formula	space group	system	functional	remark	result
monoclinic IGZO (InGaZnO4)	P2/m	pair made of a F interstitial defect and a Li substitutional on Zn (F_i–Li_Zn), cation-ordered cell, M = 2 μB at charge 0, M = 1 μB at charge -1	r²SCAN	the same atoms are lower as another defect; this method missed its lab check	transition level above valence band (0/-1) 0.23 eV; transition level below conduction band (0/-1) 1.56 eV
silicon cluster SiH2(SiH3)-SiH3, first transition state of aqueous Si-Si bond oxidation by H2O2	-	4 further explicit waters, etchant at 1 mol/L, multistep oxidation; at this point: Si-O forms and 2 H transfers	B3LYP-D4/C-PCM	-	Si-Si distance (bond to the leaving group) 2.359 Å; magnitude of the imaginary frequency 665 cm-1
amorphous InGaZnO_x (In/Ga/Zn molar ratio 1/2/1)	-	O atom (bonded to 2 Ga and 2 Zn; 3.49 Å from the defect) at an O vacancy holding one H (charge +1; as H on metal; the missing O was bonded to 2 Ga and 1 Zn; nearest metals Ga at 1.6 Å, Zn at 2.6 Å, Ga at 2.7 Å, Ga at 2.9 Å and Ga at 3.1 Å)	LAK on r2SCAN geometries	such values missed their lab check; a learned potential made the glass	quadrupole coupling C_Q of ¹⁷O -3.26 MHz
wurtzite gallium nitride	P6_3mc	pair made of an As substitutional on N and an As substitutional on N (AsN–AsN), total magnetic moment 1 μB for q = +1 and 0 μB for q = 0	HSE06 + one-dimensional multiphonon theory	other routes probably dominate; such values missed their lab check badly, and real capture can be far faster	direct multiphonon capture cross-section at 300 K (electron capture at charge +1) 3.6e-23 cm²; direct multiphonon capture cross-section at 150 K (electron capture at charge +1) 2.4e-24 cm²; direct multiphonon capture cross-section at 450 K (electron capture at charge +1) 3.7e-22 cm²; direct multiphonon capture coefficient at 300 K (electron capture at charge +1) 9.3e-16 cm³/s; activation energy of the capture cross-section near 300 K (electron capture at charge +1) 0.14 eV
Ta2N	P-31m	C migration by the interstitial mechanism, at rest C takes a site of N and pushes that atom out, in the slowest direction, along [001]	RPBE + harmonic transition-state theory on rescaled r2SCAN geometries and vibrations	not checked against measurements; the lowest interstitial has a host atom off its site, which may take a high barrier to reach; in the undisturbed crystal it would dissolve less, bind to vacancies more strongly and perhaps move faster; reaching this path from the most stable site may cost more	log10 of the diffusivity in m²/s (100 °C) -54.1; log10 of the diffusivity in m²/s (400 °C) -32.7; log10 of the diffusivity in m²/s (800 °C) -22.9; activation energy of diffusion (Arrhenius slope at 400 °C) 3.54 eV; log10 of the diffusion prefactor D0 in m²/s (400 °C) -6.2
Zn2SnO4 (P4122):Ga_Zn 12.5%, 3.1×10²¹ cm⁻³	-	neutral dopant in a periodic supercell, site coordinated by 6 O, undoped r2SCAN lattice parameters, site symmetry 2, without SOC	HSE06 on r2SCAN geometries	not checked against measurements; another form is close in energy, and other methods may prefer it	number of free electrons per dopant 1
monoclinic hafnium oxide	P2_1/c	pair made of a W substitutional on Hf and a Sc substitutional on Hf (WHf–ScHf), -1 charge state, S = 1, near-C1 symmetry	DD-PBE0 on HSE06 geometries	-	net spin on all the Hf atoms 0.06 electrons; net spin on all the O atoms 0.43 electrons; net spin on all the Sc atoms 0.00 electrons; net spin on all the W atoms 1.50 electrons
tetragonal copper dialuminide (CuAl2)	I4/mcm	vacancy-mediated migration of vanadium, replacing aluminum, with an aluminum-site vacancy as its partner	RPBE on r2SCAN geometries	the same calculation in r2SCAN missed its lab check; an upper bound	activation energy of diffusion at a fixed vacancy concentration 0.63 eV
MgZnO2 (Pmc21) with Ce on 3.12% of the Mg sites (6.6×10²⁰ cm⁻³)	-	ordered alloy, periodic array of neutral dopants, at the undoped r2SCAN lattice, no spin-orbit coupling	LAK on r2SCAN geometries	the same calculation in HSE06 missed its lab check	optical effective mass along a (undoped host with as many electrons in rigid bands) 0.432 m_e; optical effective mass along b (undoped host with as many electrons in rigid bands) 0.449 m_e; optical effective mass along c (undoped host with as many electrons in rigid bands) 0.442 m_e
the aqueous cleavage of the In-O bond of In(OH)2(H2O)-OSn(OH)3 (a cluster model of an oxide of In, Ga, Zn or Sn, such as IGZO or ITO) by HF2⁻	-	3 further explicit waters, etchant at 1 mol/L, a path on which the metal first binds the new group	ωB97M-V/C-PCM//B3LYP-D4	this method missed its lab check; includes the metal's uptake of water; the metal may hold too few waters; forms with a further bridge, which can be much lower, were left out	Gibbs energy of the product complex relative to the separated reactants (25 °C) -136.8 kJ/mol
α-cristobalite SiO2(101) with 4.9 single silanols per nm²	-	band of the rock of CH3 bonded to Si (mixed with the antisymmetric Si-C stretch of CH3 bonded to Si; the 3rd highest in wavenumber of 3 such; 2 modes per cell) at the reacting site before the step O-SiMe3* + AlMe3 → O-AlMe2* + SiMe4 (earlier: SiMe3(NMe2) binds at O-H and loses NMe2 as HNMe2), 1.6 nm² cell	r2SCAN+rVV10	not checked against measurements; less sure, as it couples to atoms that were held	infrared intensity (per cell, field normal to the surface) 0.1 km/mol
Ga on Hf's site near the interface of amorphous HfO2 on amorphous InGa3Zn2O8	-	5.8 Å into the amorphous HfO2 from interface 2, at a site bonded to 7 O	HSE06	one site in one model; a metastable level; involves a charge at which the stack's own anions bond to each other; this method missed its lab check; includes rebonding	mass-weighted displacement ΔQ between the charge states (+1/0) 13.7 amu^½ Å